- aqueous cleavage of the Si-Si bond of SiF-Si across the dimer of a nine-atom cage cut from Si(100) and capped with H (a cluster model of silicon) by HF, 3 additional explicit water molecules, 1 M etchant, associative mechanism: ωB97M-V/SMD//B3LYP-D4 (remark: this method missed its lab check) Gibbs free energy barrier at 25 °C (largest rise from the reactants or any preceding minimum) 66.5 kJ/mol, log10(k_Eyring/s⁻¹) per bond at 25 °C with 1 mol/L etchant 1.2, log10 of the dilute-limit bimolecular TST rate constant per bond in M⁻¹ s⁻¹ at 25 °C 1.2
- Ge-Ge bond oxidation by aqueous H₂O₂ in wet etching of germanium (modeled as a GeH(GeH₃)F-GeH₃ cluster), stepwise oxidation mechanism, 3 additional explicit waters, etchant concentration 1 mol/L: LC-ωPBE-D3(BJ)/SMD//B3LYP-D4 (remark: this method missed its lab check; ωB97M-V's barriers for Ge and SiGe are far above those from measured etch rates) Gibbs free energy barrier at 25 °C (largest rise from the reactants or any preceding minimum) 154.2 kJ/mol, log10(k_Eyring/s⁻¹) per bond at 25 °C with 1 mol/L etchant -14.2
- ethylenediamine-promoted hydrolytic cleavage of the Si–N bond of Si(NHSiH₃)₂(OH)-NHSiH₃ (a cluster representing silicon nitride) in water, 3 additional explicit waters, etchant concentration 1 mol/L, associative mechanism, alternative to the lowest-energy path located: ωB97M-V/SMD//B3LYP-D4 (remark: this method missed its lab check; ωB97M-V's Si-N barriers are far below those from measured etch rates) Gibbs free energy barrier at 25 °C (largest rise from the reactants or any preceding minimum) 63.4 kJ/mol
- aqueous-phase Si–Br cleavage through H₃PO₄ attack on a Si(SiH₃)₃–Br cluster representing silicon after halogen etching, 3 additional explicit water molecules, 1 M etchant, associative mechanism: ωB97M-V/C-PCM//B3LYP-D4 (remark: this method missed its lab check; rough, as its top isn't a saddle) Gibbs free energy barrier at 25 °C (largest rise from the reactants or any preceding minimum) 32.2 kJ/mol, log10(k_Eyring/s⁻¹) per bond at 25 °C with 1 mol/L etchant 7.1
- Si-Si scission by H2O(l) (Si model cluster: Si(OH)₃-SiH₃), associative mechanism in pure water, 6 extra explicit H2O, alternative to the lowest-energy path found: ωB97M-V/C-PCM//B3LYP-D4 (remark: this method missed its lab check) Gibbs free energy barrier at 25 °C (largest rise from the reactants or any preceding minimum) 96.2 kJ/mol
- Si–N bond-breaking reaction between H₃PO₄ and Si(NH₂)₃-NH₂ (silicon nitride in the cluster approximation) under aqueous conditions, 3 additional explicit waters, etchant concentration 1 mol/L, associative mechanism, alternative to the lowest-energy path located: ωB97M-V/C-PCM//B3LYP-D4 (remark: this method missed its lab check; ωB97M-V's Si-N barriers are far below those from measured etch rates) Gibbs free energy barrier at 25 °C (largest rise from the reactants or any preceding minimum) 42.1 kJ/mol
- the aqueous cleavage of the Ge-O bond of GeCl2(OH)-OGeH3 (a cluster model of GeO2) by HF2⁻, 3 further explicit waters, etchant at 1 mol/L, a second alternative to the lowest path found, associative path: ωB97M-V/SMD//B3LYP-D4 (remark: this method missed its lab check) Gibbs free energy barrier at 25 °C (largest rise from the reactants or any preceding minimum) 32.9 kJ/mol
- splitting of the germanium model compound GeH(GeH₃)₂-GeH₃ at the Ge-Ge bond by the HF₂⁻ anion in water, 3 extra explicit H2O, [etchant] = 1 M, direct, adduct-free alternative to the lowest pathway found: ωB97M-V/SMD//B3LYP-D4 (remark: this method missed its lab check; rough, as a constrained structure stands in for a saddle; ωB97M-V's barriers for Ge and SiGe are far above those from measured etch rates) Gibbs free energy barrier at 25 °C (largest rise from the reactants or any preceding minimum) 166.3 kJ/mol